DFT results

| Compound | Space group | Theory | G₀W₀ mean hole effective mass m<sub>h</sub>* [m_e] |
|---|---|---|---|
| Li2HfO3 | Cmmm | G0W0 from r2SCAN, with spin-orbit coupling where it matters, averaged at 300 K, over all directions | 1.56 |
| AlGeSe | R-3m, #166 | G0W0 from r2SCAN, with spin-orbit coupling where it matters, averaged at 300 K, over all directions | 0.278 |